Calculated properties

[DFT-PBE] Na2AlInSi4O12 (C2), Sr substituting for Na (site 2 of 2), 1 in 4: calculated maximum gap around the Fermi energy = 3.826 eV, calculated ε(lowest unoccupied) − ε(highest occupied) = 0.000 eV
[DFT-PBE] InAlSb2 (P3m1), neutral Al-on-In antisite (site 1 of 3), 36-atom cell: calculated maximum gap around the Fermi energy = 0.513 eV, calculated ε(lowest unoccupied) − ε(highest occupied) = 0.513 eV
[DFT-PBE] WSeTe, Cl incorporated on the Te sublattice in a sheet, 1 in 12: calculated maximum gap around the Fermi energy = 1.278 eV, calculated ε(lowest unoccupied) − ε(highest occupied) = 0.000 eV
[TPSS] YAlO3 (R-3c), N substituting for O, 16.7% N: calculated maximum gap around the Fermi energy = 3.126 eV, calculated ε(lowest unoccupied) − ε(highest occupied) = 0.000 eV
[vdW-DF-C09] ordered Cd0.25Mg0.75O (Amm2), In incorporated on the Cd sublattice, 1 in 4: calculated maximum gap around the Fermi energy = 1.700 eV, calculated ε(lowest unoccupied) − ε(highest occupied) = 0.000 eV
[DFT-PBEsol] TaNbN2 (Imm2): calculated maximum gap around the Fermi energy = 0.409 eV, calculated ε(lowest unoccupied) − ε(highest occupied) = 0.409 eV
[DFT-PBEsol] ordered Hf0.5Zr0.5GeO4 (I-4), neutral missing O atom (site 1 of 2), 24-atom cell: calculated maximum gap around the Fermi energy = 2.704 eV, calculated ε(lowest unoccupied) − ε(highest occupied) = 2.704 eV
[r2SCAN+D3(BJ)] ordered AgBiSe1.75S0.25 (R3m), neutral Ag self-interstitial, 32-atom cell: calculated maximum gap around the Fermi energy = 0.417 eV, calculated ε(lowest unoccupied) − ε(highest occupied) = 0.000 eV